Calculations on ThCr2Si2-type Co2LaP2 [I4/mmm, #139] with DFT (PBE) yield a volume of 16.0 Å³/atom.
With PBE+D3(BJ), we obtain for edgarbaileyite (Hg6O7Si2) (-1.6% uniaxial strain along [100]) a longest distance from Si to its first shell of neighbours of 1.659 Å and a mean transverse strain of 0.685 %.